r2SCAN+rVV10 run on (11-20)-oriented ilmenite-type magnesium metastannate surface finished: ionisation potential from a semi-local functional = 8.27 eV, E_vac − E_CBM (semilocal DFT) = 4.73 eV